First-principles data

1. HfTiTe4 (space group P2/m), at 1.5 GPa: r2SCAN+D3(BJ) minimum optical phonon frequency ω_min at the Γ point (imaginary modes negative) 78.29 1/cm
2. RuCu5 (space group Cmmm): MACE-MPA-0 (machine-learned potential) minimum optical phonon frequency ω_min at the Γ point (imaginary modes negative) 129.7 1/cm
3. Se6Sn2Ti (space group C2/m): r2SCAN+D3(BJ) minimum optical phonon frequency ω_min at the Γ point (imaginary modes negative) -108.6 1/cm
4. Zn2Pb2SeS3 (space group Pm): SevenNet-0 (machine-learned potential) minimum optical phonon frequency ω_min at the Γ point (imaginary modes negative) 31.18 1/cm
5. dimanganese boride (space group I4/mcm), ε_biax = -1% in the (100) plane: PBEsol minimum optical phonon frequency ω_min at the Γ point (imaginary modes negative) 253.6 1/cm
6. CuAu-ordered copper indium sulfide: PET-OMat-S+D3(BJ) (machine-learned potential) minimum optical phonon frequency ω_min at the Γ point (imaginary modes negative) 58.85 1/cm, κl,avg (300 K) 9.552 W/m·K, κL perpendicular to c at 300 K 10.51 W/m·K, phonon thermal conductivity along the c-axis at 300 K 7.627 W/m·K, average lattice thermal conductivity of the isotopically pure crystal at 300 K 9.620 W/m·K [measured: CuInS2 (chalcopyrite, I-42d): thermal conductivity 0.037 W/(cm K)]
7. Pb2Hg3Te5 (space group I-4m2), on the lattice of Cd2Hg3Te5: SevenNet-l3i5 (machine-learned potential) minimum optical phonon frequency ω_min at the Γ point (imaginary modes negative) -31.93 1/cm
8. AlGaIn4N6 (space group Pm), uniaxially strained by -1% along [100]: PBEsol minimum optical phonon frequency ω_min at the Γ point (imaginary modes negative) 77.33 1/cm
9. TaMo2 (space group Fd-3m): HSE06 minimum optical phonon frequency ω_min at the Γ point (imaginary modes negative) 116.5 1/cm
10. Lu2MgO6Si (space group R-3): r2SCAN minimum optical phonon frequency ω_min at the Γ point (imaginary modes negative) 89.48 1/cm, average ε∞ 3.873, directionally averaged long-wavelength refractive index 1.968
11. AlN2Sc (space group R-3m), pressure: 10 GPa: PET-OMAD-S (machine-learned potential) minimum optical phonon frequency ω_min at the Γ point (imaginary modes negative) 240.4 1/cm, κl,avg (300 K) 32.47 W/m·K, κL perpendicular to c at 300 K 33.50 W/m·K, phonon thermal conductivity along the c-axis at 300 K 30.41 W/m·K, average lattice thermal conductivity of the isotopically pure crystal at 300 K 32.48 W/m·K
12. Ge2LaPtSn (space group I4mm): rev-vdW-DF2 minimum optical phonon frequency ω_min at the Γ point (imaginary modes negative) 48.13 1/cm
13. Al5As2N2Sb (space group R3m): r2SCAN minimum optical phonon frequency ω_min at the Γ point (imaginary modes negative) 43.70 1/cm
14. BeTe3Zn2 (space group P3m1), pressure: 1 GPa: HSE06 minimum optical phonon frequency ω_min at the Γ point (imaginary modes negative) 40.88 1/cm
15. Ag3F7Hf (space group Cm): LC-ωPBE minimum optical phonon frequency ω_min at the Γ point (imaginary modes negative) 16.73 1/cm
16. PtPdSi4 (space group P4/mmm): PBEsol minimum optical phonon frequency ω_min at the Γ point (imaginary modes negative) 83.18 1/cm